Computed values

| Formula | Symmetry | Case | Theory | Remark | Result |
|---|---|---|---|---|---|
| diamond cubic Si | Fd-3m | vacancy of Si next to interstitial O, charge +1, spin 1/2, about C2v symmetry, nucleus: Si with 4 Si at 2.36 Å, 5.74 Å from the atom with the most spin, mean of 4 alike | r2SCAN on HSE06 geometries | - | Voronoi atomic spin population ρ 0.013 electrons |
| O substituting for one Ni atom at a depth of 1.7 Å in Ni/Si-terminated NiSi(111) | - | lattice constants ordered b < a < c, oxygen displaced from the site upon relaxation | RPBE on rescaled rev-vdW-DF2 geometries | the same calculation in rev-vdW-DF2 missed its lab check on pure metals; metastable, as the impurity lies lower away from the site; reference state: a whole plane shifted sideways, so it may depend on the slab's size | impurity segregation energy, E(this site) − E(same site type 4.0 Å deep) -1.17 eV |